DFT results

compound & symmetry & system & method & result \\
\hline
monoclinic LiAuO2 & C2/m & - & r²SCAN & energy of formation -0.9 eV/atom \\
tetragonal YSb2O4Cl & P4/mmm & - & HSE & calculated least direct gap 2.43 eV \\
B2 IrAl & Pm-3m & (110) surface & r²SCAN+rVV10 & surface energy 2.3 J/m2 \\
Hg-doped Al8Ga22In6N36 & - & - & HSE06 with charge correction, and PBE+U band edges corrected to HSE06 & luminescence energy 1.81 eV \\
YRhGe & Pnma & - & r²SCAN & energy of formation -1.1 eV/atom \\
Li–O pair in Al27Ga9N36 & - & - & HSE06 with charge correction, and PBE+U band edges corrected to HSE06 & level above the valence edge 1.243 eV \\
orthorhombic RhIn2 & Fddd & - & GGA-PBEsol & net moment 0.0 μB/atom \\
tetragonal HgNi2S2 & I4/mmm & - & GGA-PBE & density 5.51 g/cm³; energy above competing phases 77 meV/atom; cohesive energy 3.39 eV/atom; states at Fermi level 0.88 per eV per atom \\